Calculated properties

[DFT-PBEsol] Mn3WP2As2 (space group Pm): distance from arsenic to the closest atom in its first coordination shell = 2.324 angstrom, maximum first-shell As–neighbour separation r_max = 2.739 angstrom